[r2SCAN meta-GGA] NiZrGe (space group Pnma, no. 62), (1 0 0) surface plane, 6.5 Å film: mean distance to the nearest neighbour = 2.441 Å, distance between the film's outermost nuclei = 6.074 Å, shortest distance between two atoms = 2.311 Å
[r2SCAN meta-GGA] MoWTa₂P₄ (space group P6̄m2, no. 187), (112̄0) surface plane, 8.1 Å film: mean distance to the nearest neighbour = 2.430 Å, distance between the film's outermost nuclei = 6.796 Å, shortest distance between two atoms = 2.375 Å
[DFT (PBEsol)] Sn₂Pd₆Si, (101̄0)-oriented slab, about 12 Å thick (on the ordered crystal's own axes), with Ag for the outermost Pd: mean distance to the nearest neighbour = 2.534 Å, height between the outermost atoms = 10.53 Å, distance from a replaced site to the nearest atom of the rest of the film = 2.705 Å
[r2SCAN meta-GGA] PtTi₂ScN (space group I4/mcm, no. 140), (1 0 0) surface plane, 8.5 Å film: mean distance to the nearest neighbour = 2.175 Å, distance between the film's outermost nuclei = 7.449 Å, shortest distance between two atoms = 1.966 Å
[DFT (PBEsol)] AlGaPtSc, (110)-oriented slab, about 12 Å thick (on the ordered crystal's own axes), with Zr for the outermost Sc: mean distance to the nearest neighbour = 2.566 Å, height between the outermost atoms = 10.26 Å, distance from a replaced site to the nearest atom of the rest of the film = 2.626 Å
[DFT (PBEsol)] PtCo₂Mo, (100)-oriented slab, about 7 Å thick, with Ni for the outermost Co: mean distance to the nearest neighbour = 2.475 Å, height between the outermost atoms = 5.463 Å, distance from a replaced site to the nearest atom of the rest of the film = 2.445 Å
[r2SCAN meta-GGA] Sc₂SbTe (space group P6₃/mmc, no. 194), (112̄0) surface plane, 10.2 Å film: mean distance to the nearest neighbour = 2.831 Å, distance between the film's outermost nuclei = 8.713 Å, shortest distance between two atoms = 2.763 Å
[HSE06+D3] InGaSe2 (space group Pmma), sheet, 2 layers: mean distance to the nearest neighbour = 2.512 Å, height between the outermost atoms = 13.73 Å, mean spacing of the layers = 8.478 Å